Calculated properties

crystal  space group  case  functional  remark  result  measured
SnSi2  I4/mmm  neutral Sn-on-Si antisite, 27-atom cell  DFT (LDA)  doubtful  average DOS within approximately ±0.4 eV of the Fermi level 0.426 states/eV per atom  -
Sn3MoO8  Immm  -  DFT (PBEsol)  -  average DOS within approximately ±0.4 eV of the Fermi level 0.335 states/eV per atom  -
YCoGa5  P4/mmm  -  BLYP  -  average DOS within approximately ±0.4 eV of the Fermi level 0.363 states/eV per atom  -
Ag5CuSn2  Pm  Sb substituting for Sn (site 2 of 2), 1 in 8  DFT (PBEsol)  -  average DOS within approximately ±0.4 eV of the Fermi level 0.271 states/eV per atom  -
Fe3Ni2  P4/mmm  -  DFT (PBEsol)  -  average DOS within approximately ±0.4 eV of the Fermi level 0.881 states/eV per atom; near-E_F spin polarization -14.06 %; maximum spin magnetic moment on a single atom 2.472 Bohr magnetons  Fe0.6Ni0.4 (alloy, Fm-3m): ordered moment = 2.44 μB (polycrystal, for Fe, 298 K, disordered, neutron scattering)
Cu2OSe  C2  S substituting for Se, 1 in 8  DFT (LDA)  -  average DOS within approximately ±0.4 eV of the Fermi level 0.388 states/eV per atom  -
Sn2GeTe3Se3  -  two-dimensional (2D) nanosheet  DFT (r2SCAN)  -  average DOS within approximately ±0.4 eV of the Fermi level 0.318 states/eV per atom  -
Nb2S2SeTe  P3m1  neutral V_Se, 24-site supercell  PBE+rVV10L  doubtful  average DOS within approximately ±0.4 eV of the Fermi level 0.636 states/eV per atom  -
V6GaSi  Pm-3  -  DFT (PBEsol)  doubtful  average DOS within approximately ±0.4 eV of the Fermi level 1.288 states/eV per atom  -
WVS2Te2  P3m1  -  WC  -  average DOS within approximately ±0.4 eV of the Fermi level 0.345 states/eV per atom; near-E_F spin polarization -30.93 %; maximum spin magnetic moment on a single atom 0.717 Bohr magnetons  -
Sn2CGe  P3m1  Bi_Ge, on 1 of 9 sublattice sites  DFT (r2SCAN)  -  average DOS within approximately ±0.4 eV of the Fermi level 0.241 states/eV per atom  -
Pt2Si  P31m  Sb_Si (9-fold site), on 1 of 9 sublattice sites  DFT (PBEsol)  -  average DOS within approximately ±0.4 eV of the Fermi level 0.153 states/eV per atom  -